compound  space group  case  theory  remark  result
AgGaSe2O8  C2/m, no. 12  -  r²SCAN  without LO-TO splitting  highest phonon wavenumber at q = 0 (without LO–TO splitting) 960 cm^-1
Nb4AlGeC2  P-6m2, no. 187  -  PBEsol  without LO-TO splitting  highest phonon wavenumber at q = 0 (without LO–TO splitting) 640 cm^-1
NaLi3Be2Te4  Cm, no. 8  -  HSE06  -  calculated band-gap energy 2.81 eV
Rb2PI5  I4mm  -  BLYP+D3(BJ)  doubtful  hole effective mass mh* harmonically averaged over directions 1.014 m0
CdZnSSe  P3m1, no. 156  -2.4% biaxial strain in the (0001) plane  HSE06  without LO-TO splitting  highest phonon wavenumber at q = 0 (without LO–TO splitting) 338 cm^-1
TlPF6 (thallous hexafluorophosphate)  R-3m, no. 166  +0.8% biaxial strain in the (0001) plane  WC  -  calculated Eg^dir 6.247 eV
BeAg2GeTe3Se  P1, no. 1  -1.5% biaxial strain in the (001) plane  PBEsol  -  calculated Eg^dir 0.405 eV
GePb10C  P3m1, no. 156  -  r²SCAN+SOC  -  atomic volume 36.3 Å³/atom
PdAg2  P-3m1, no. 164  -  revTPSS  doubtful: it includes the strain energy of another functional's geometry  formation energy -0.04 eV atom⁻¹
SnSi2  P3m1, no. 156  +1.2% biaxial strain in the (0001) plane  PBEsol  -  atomic volume 24.9 Å³/atom
MgCdSi2P4  I-4, no. 82  -1.2% biaxial strain in the (001) plane  r²SCAN  -  lowest zone-center optical phonon frequency (negative if imaginary) 90.92 cm^-1
RbKLi2Se2  P4mm, no. 99  +3% biaxial strain in the (110) plane  MS1  -  E_strained − E_unstrained 7.102 meV/atom; half-trace of the in-plane stress tensor (compression negative) 1.388 GPa
PtAg3  Pm-3m, no. 221  -  PBEsol  -  lowest zone-center optical phonon frequency (negative if imaginary) 118.0 cm^-1
CaV2O5  Pmmn  -  PBEsol+U  -  magnetization M 0.00 Bohr magnetons per atom
Lu2ScBiO6  R3  -  r²SCAN+rVV10  -  atomic volume 13.6 Å³/atom
Cu2MgTiS2Se2  Fmm2, no. 42  -  r²SCANh  -  atomic volume 21.1 Å³/atom